Computed values

## As2Se3 (C2/m), Au on As's site, on the 4i site with 3 Se neighbours at a mean 2.47 Å
HSE06 results
nearest-neighbour distance d$_{NN}$ of Au (neighbour: Se), charge +2: 2.51 Å
Au dopant offset from the lattice site at q = +2: 0.60 Å
nearest-neighbour distance d$_{NN}$ of Au (neighbour: Se), charge +1: 2.57 Å
Au dopant offset from the lattice site at q = +1: 0.44 Å
nearest-neighbour distance d$_{NN}$ of Au (neighbour: Se), charge 0: 2.53 Å
Au dopant offset from the lattice site at q = 0: 0.66 Å